Computed values

Tl2PbSb (space group #57), (010) facet / r2SCAN+rVV10 / work function 3.64 eV